We ran bond-order (force field) on ZnCdTe2 [P-4m2] (-1.5% uniaxial strain along [110]) and found that its volume is 30 Å³ per atom.
We ran DFT-LDA on Ba6Bi3O2 [I4/mmm] and found that its volume is 34 Å³ per atom.
We ran DFT (PBEsol) on Fe7Ni2 [P-3m1] and found that its bulk modulus is 195 GPa.
When CaAg6Si2 [P4/mmm] is calculated with DFT-LDA, the volume is 17 Å³ per atom.
We ran TASK on AuGaS2 [I-42d] and found that its onset of strong absorption (10 per μm) is 2.675 eV, its reflectance at 589 nm is 23.10 %, its refractive index at 589 nm is 2.829, its extinction coefficient at 589 nm is 0.231, its refractive index at 193 nm is 2.588 and its extinction coefficient at 193 nm is 1.213.
When BaMg2Cd3 [P4/mmm] is calculated with DFT (PBEsol), the volume is 25 Å³ per atom.
When Mn7CuN2 [P4/mmm] is calculated with DFT (PBEsol) (remark: doubtful), the density is 7.655 g/cm³, the mean distance to the nearest neighbour is 2.005 Å, the lattice constant a is 3.687 Å, the lattice constant c is 7.595 Å and the mean distance from the Cu site to its 12 nearest neighbours is 2.710 Å.
When Cu2InGaTe4 [Pmm2] is calculated with MS1 (remark: doubtful: it includes the strain energy of another functional's geometry), the energy relative to the I-42m order is 2.464 meV/atom.